Calculated properties

Q: What does MACE-MPA-0+D3(BJ) (machine-learned potential) give for B$_2$Al$_2$P$_3$Sb (Cm) (remark: without LO-TO splitting)?
A: The maximum zone-center phonon frequency (no LO-TO splitting) is 537 1/cm.

Task: estimate the DFT-HSE06 result for the Hf-Al compound Hf$_5$Al$_4$ (P6$_3$/mcm).
Answer: V/N 19.3 Å³ per atom